rhombohedral Ru3TiBa4O12 in R-3m
functional: r²SCAN
Ba 5p orbital occupancy per atom: 5.9
occupied Ba 5p band center relative to the valence band maximum: -12.03 eV
Ti 3d orbital occupancy per atom: 2.0
occupied Ti 3d band center relative to the valence band maximum: -4.40 eV
Ru 4d orbital occupancy per atom: 5.9
occupied Ru 4d band center relative to the valence band maximum: -3.78 eV